DFT results

According to transition-state theory on rev-vdW-DF2//r2SCAN+rVV10, the reaction [C4H9S]* + WOCl4 → Cl* + [C4H9S]WOCl3 at a full inhibitor layer of butanethiol (bound by BuSH → C4H9S* + ½ H2; 6.1 per nm²), less one molecule per cell, on clean (110) facet of W (1.48 nm² supercell, gas pressure 10 Pa) (remark: not checked against measurements; from a constrained structure, not a true saddle; the adsorbed precursor is ionized, so this holds only at about one per cell; the reference layer relaxed to a lower form; the top may be a constrained point on the way into the layer; with estimated vibrations) has a log10(r$_{net}$ / s⁻¹) per site at 250 °C, competing reactions neglected of -4.5, a log10(r$_{net}$ / s⁻¹) per site at 400 °C, competing reactions neglected of -2.0 and a log10(r$_{net}$ / s⁻¹) per site at 550 °C, competing reactions neglected of -0.6.
At the transition-state theory on ωB97M-V//r2SCAN+rVV10 level, the reaction Mo(CO)5* + H2 → Mo(CO)4(H2)* + CO on methylated amorphous SiO2 (a model of SiOCH), with 2.8 Si-CH3 and 1.4 OH per nm², carrying the product of Mo(CO)6 → Mo(CO)5* + CO (1.45 nm² supercell, gas pressure 10 Pa) (remark: not checked against measurements; one patch of a glass that a learned potential made; the ligand could probably leave far faster unaided; the slab may have a lower form) shows a log10(r$_{net}$ / s⁻¹) per site at 150 °C, competing reactions neglected of -7.8, a log10(r$_{net}$ / s⁻¹) per site at 250 °C, competing reactions neglected of -5.0, a log10(r$_{net}$ / s⁻¹) per site at 350 °C, competing reactions neglected of -3.1 and a log10(r$_{net}$ / s⁻¹) per site at 450 °C, competing reactions neglected of -1.7.
According to transition-state theory on r2SCAN+rVV10, the reaction Ru(acac)2(CO)2 → Ru(acac)(CO)2* + acac* (Ru(acac)2(CO)2 = bis(acetylacetonato)dicarbonylruthenium) at a full inhibitor layer of butanethiol (bound by BuSH → C4H9S* + ½ H2; 5.7 per nm²), less one molecule per cell, on clean (0001) facet of Ru (1.57 nm² supercell, gas pressure 10 Pa) (remark: not checked against measurements; from a constrained structure, not a true saddle; the final products' energy is unknown; with estimated vibrations) has a log10(r$_{net}$ / s⁻¹) per site at 150 °C, competing reactions neglected of -42.8, a log10(r$_{net}$ / s⁻¹) per site at 250 °C, competing reactions neglected of -35.3 and a log10(r$_{net}$ / s⁻¹) per site at 350 °C, competing reactions neglected of -30.1.
At the transition-state theory on rev-vdW-DF2//r2SCAN+rVV10 level, the reaction HfCl4 → HfCl3* + Cl* at a full inhibitor layer of butyl(dimethylamino)dimethylsilane (bound by SiMe2(nBu)(NMe2) + H* → SiC6H15* + C2H7N; 2.5 per nm²) on amorphous HfO$_2$ surface bearing 6.7 OH groups per nm² (1.19 nm² supercell, gas pressure 10 Pa) (remark: not checked against measurements; from a constrained structure, not a true saddle; in the adsorbed product the ligand only bridges to the surface; one patch of a glass that a learned potential made; other bonds change too; the top may be a constrained point on the way into the layer; the top of the way in, as none of the reaction's own was located; with estimated vibrations) shows a log10(r$_{net}$ / s⁻¹) per site at 150 °C, competing reactions neglected of -15.4, a log10(r$_{net}$ / s⁻¹) per site at 250 °C, competing reactions neglected of -12.8 and a log10(r$_{net}$ / s⁻¹) per site at 350 °C, competing reactions neglected of -11.0.
According to transition-state theory on optB88-vdW//r2SCAN+rVV10, the reaction CH3O3S* + H2 → MeSO3H + H* at a full inhibitor layer of methanesulfonic acid (bound by MeSO3H → CH3SO3* + ½ H2; 5.9 per nm²) on clean (110) facet of Mo (1.54 nm² supercell, gas pressure 10 Pa) (remark: r2SCAN+rVV10 missed its lab check on layers' densities and losses; a higher saddle may lie on the way; an unconfirmed saddle; the loss may only thin the layer; with estimated vibrations) has a log10(r$_{net}$ / s⁻¹) per site at 150 °C, competing reactions neglected of -11.7, a log10(r$_{net}$ / s⁻¹) per site at 250 °C, competing reactions neglected of -7.9, a log10(r$_{net}$ / s⁻¹) per site at 350 °C, competing reactions neglected of -5.5 and a log10(r$_{net}$ / s⁻¹) per site at 450 °C, competing reactions neglected of -3.7.
At the transition-state theory on optB88-vdW//r2SCAN+rVV10 level, the reaction Ru(EtCp)2 → C14H17Ru* + H* (by C-H scission; Ru(EtCp)2 = bis(ethylcyclopentadienyl)ruthenium) at a full inhibitor layer of isopropanol (bound by iPrOH → C3H7O* + ½ H2; 3.4 per nm²), less one molecule per cell, on clean (111) facet of Cu (1.48 nm² supercell, gas pressure 10 Pa) (remark: not checked against measurements; assumes that the H is carried off; the inhibitors move aside, over an unknown barrier; with estimated vibrations) shows a log10(r$_{net}$ / s⁻¹) per site at 150 °C, competing reactions neglected of -4.0, a log10(r$_{net}$ / s⁻¹) per site at 250 °C, competing reactions neglected of -3.4 and a log10(r$_{net}$ / s⁻¹) per site at 350 °C, competing reactions neglected of -2.9.
At the transition-state theory on optB88-vdW//r2SCAN+rVV10 level, the reaction C5H13O3Si* + H2O → C5H14O3Si + OH* at a full inhibitor layer of trimethoxy(propyl)silane (bound by Si(nPr)(OMe)3 + H* → SiC5H13O2* + CH4O; 1.8 per nm²) on O-terminated TiN(111) with 1 ML O on the sites of the next N layer and H on 1/3 of the O atoms (1.62 nm² supercell, gas pressure 10 Pa) (remark: r2SCAN+rVV10 missed its lab check on layers' densities and losses; a higher saddle may lie on the way) shows a log10(r$_{net}$ / s⁻¹) per site at 150 °C, competing reactions neglected of -20.7, a log10(r$_{net}$ / s⁻¹) per site at 250 °C, competing reactions neglected of -16.5, a log10(r$_{net}$ / s⁻¹) per site at 350 °C, competing reactions neglected of -13.6 and a log10(r$_{net}$ / s⁻¹) per site at 450 °C, competing reactions neglected of -11.5.
According to transition-state theory on rev-vdW-DF2//r2SCAN+rVV10, the reaction Ru(EtCp)* + H2 → RuH(EtCp)* + H* (with that H on an atom that held the fragment) on β-Si3N4(0001) with 6.0 OH and 6.0 NH per nm², carrying the product of O-H* + Ru(EtCp)(NC4H4) → O-Ru(EtCp)* + pyrrole (1.50 nm² cell, gas at 10 Pa) (remark: not checked against measurements; the product can fall back, so it assumes a further step that takes 1 s; the slab has a lower form) has a log10(r$_{net}$ / s⁻¹) per site at 150 °C, competing reactions neglected of -11.9, a log10(r$_{net}$ / s⁻¹) per site at 250 °C, competing reactions neglected of -11.8, a log10(r$_{net}$ / s⁻¹) per site at 350 °C, competing reactions neglected of -11.7 and a log10(r$_{net}$ / s⁻¹) per site at 450 °C, competing reactions neglected of -11.6.
At the transition-state theory on r2SCAN+rVV10 level, the reaction O-H* + HfCl4 → O-HfCl3* + HCl at a full inhibitor layer of trimethoxy(propyl)silane (bound by Si(nPr)(OMe)3 + H* → SiC5H13O2* + CH4O; 2.0 per nm²) on amorphous TiO$_2$ surface bearing 4.1 OH groups per nm² (1.46 nm² supercell, gas pressure 10 Pa) (remark: not checked against measurements; from a constrained structure, not a true saddle; one patch of a glass that a learned potential made; the rate leaves out the wait in a deeper state, so may be far too fast; the top may be a constrained point on the way into the layer; with estimated vibrations) shows a log10(r$_{net}$ / s⁻¹) per site at 250 °C, competing reactions neglected of 3.6 and a log10(r$_{net}$ / s⁻¹) per site at 350 °C, competing reactions neglected of 3.6.
At the transition-state theory on rev-vdW-DF2//r2SCAN+rVV10 level, the reaction O-H* + MoF6 → O-MoF5* + HF on rutile SnO$_2$(110), hydroxylated (terminal OH: 4.7 nm⁻², bridging OH: 4.7 nm⁻²) (1.29 nm² supercell, gas pressure 10 Pa) (remark: this method missed its lab check on sticking probabilities; a lower path may exist; a proton moves first, over the path's highest saddle; includes a surface proton's move; other bonds change too; sensitive to the slab's thickness) shows a log10(r$_{net}$ / s⁻¹) per site at 150 °C, competing reactions neglected of 0.7, a log10(r$_{net}$ / s⁻¹) per site at 250 °C, competing reactions neglected of 0.4, a log10(r$_{net}$ / s⁻¹) per site at 350 °C, competing reactions neglected of 0.2 and a log10(r$_{net}$ / s⁻¹) per site at 450 °C, competing reactions neglected of 0.1.
According to transition-state theory on r2SCAN+rVV10, the reaction O-[C8H11O2Si]* + MoO2Cl2 → O-MoOCl2(O[C8H11O2Si])* at a full inhibitor layer of trimethoxy(phenyl)silane (bound by SiPh(OMe)3 + H* → SiC8H11O2* + CH4O; 1.8 per nm²) on amorphous Al$_2$O$_3$ surface bearing 7.2 OH groups per nm² (1.11 nm² supercell, gas pressure 10 Pa) (remark: not checked against measurements; a higher saddle may lie on the way; an unconfirmed saddle; one patch of a glass that a learned potential made; the product can fall back, so it assumes a further step that takes 1 s; the slab has a lower form; with estimated vibrations) has a log10(r$_{net}$ / s⁻¹) per site at 250 °C, competing reactions neglected of -4.3, a log10(r$_{net}$ / s⁻¹) per site at 400 °C, competing reactions neglected of -6.6 and a log10(r$_{net}$ / s⁻¹) per site at 550 °C, competing reactions neglected of -8.0.